Simulation summary

Ac4NiMn3O12 [R-3, #148]
functional: r2SCAN+U fit to orders
spin-wave bandwidth from exchange constants fitted to magnetic orderings: 322 meV
Weiss constant from a fit to ordered spin states: 839 K
spin-wave stiffness D from energy mapping: 119 meV Å²

spinel zinc manganite
functional: r2SCAN+rVV10
ΔE_f: -2.04 eV per atom
experiment: formation enthalpy -1337 kJ/mol, or -1.9796 eV/atom (hetaerolite, 298.15 K)

Cs2NaIrO4 [I4/mmm, #139]
functional: DFT-r2SCAN
volume: 20.2 Å³ per atom

Ti5GeTe2 [I4/mcm, #140]
functional: DFT-r2SCAN
volume: 17.4 Å³ per atom

half-Heusler TiPtGe [F-43m, #216]
functional: DFT-PBEsol
mass density: 10.11 g/cm³

WMn2B4 [Immm, #71]
functional: DFT-PBE
ΔE_f: -0.41 eV per atom

SbAs3Se6 [Cm, #8]
functional: r2SCAN+rVV10
mass density: 5.47 g/cm³
atomisation energy per atom: 2.96 eV per atom

Mn8Co3Ni3Pt2 [Pm-3m, #221]
functional: DFT-r2SCAN
volume: 12.9 Å³ per atom

La2CuFeO6 [P21/c, #14]
functional: r2SCAN+U
volume: 11.8 Å³ per atom

Na4PdO3 [P-1, #2]
functional: DFT-r2SCAN
volume: 14.3 Å³ per atom

CsHoS2 [R-3m, #166]
functional: r2SCAN+rVV10
ΔE_f: -2.18 eV per atom

KNb3O2N4 [C2/c, #15]
functional: r2SCAN+rVV10
shear modulus: 36 GPa
modulus of elasticity: 94 GPa

LaLu2BiO6 [Pmc21, #26]
functional: r2SCAN with spin-orbit coupling
E_g (r2SCAN+SOC): 3.09 eV

Lu2Ti2O5Se2 [P3m1, #156]
functional: DFT-r2SCAN
magnetic moment: 0.00 μB per atom

Cu2HgS2 [P21/c, #14]
functional: DFT-r2SCAN
magnetic moment: 0.00 μB per atom

RbCuPd2S4 [C2/m, #12]
functional: DFT-r2SCAN
ΔE_f: -0.57 eV per atom